Calculated properties

When TiAuZnGa (P1̄, no. 2) is calculated with PBEsol, the density of states within about 0.4 eV of the Fermi level is 0.585 states/eV per atom, the shear modulus (Hill average) is 60.72 GPa, the Young's modulus (Hill average) is 158.4 GPa, the Poisson's ratio (Hill average) is 0.305, the longitudinal speed of sound in a polycrystal is 4.587 km/s and the transverse speed of sound in a polycrystal is 2.430 km/s.
When Pd₂NiAu (P4/mmm, no. 123) is calculated with r2SCAN-L, the density of states within about 0.4 eV of the Fermi level is 0.886 states/eV per atom, the spin polarisation near the Fermi level is -58.80 % and the largest spin moment on one atom is 0.950 μB.
When a V(Sn)⁰ center (9-fold site) in Ta₄Ni₅Sn₅ (I4̄, no. 82) (calculated in a cell of 28 atoms) is calculated with optB88-vdW, the calculated gap between filled and empty levels is 0.050 eV.
We ran PBEsol on TaCo₈ (I4/mmm, no. 139) (remark: without LO-TO splitting) and found that its top optical phonon is 285 cm⁻¹.
When FeNi₅(110) surface (Pmmm, no. 47) (thickness t = 6.0 Å) is calculated with PBEsol, the work function is 5.1 eV.
We ran LDA on a V(Ga)⁰ center (site 1 of 3) in Co₆Ga₅Ge (Cmmm, no. 65) (calculated in a cell of 36 atoms) (remark: doubtful: the smearing may have much effect on the result) and found that its net spin moment of the cell is 0.003 μB and its largest spin moment on one atom is 0.001 μB.
We ran r²SCAN on CsZnBr₃(001) surface (C2/m, no. 12) (thickness t = 11.6 Å) and found that its ionization potential is 6.6 eV.
We ran r²SCAN on Sc2HfRu3 (P4/mmm) and found that its lattice constant a is 3.206 Å and its lattice constant c is 9.611 Å.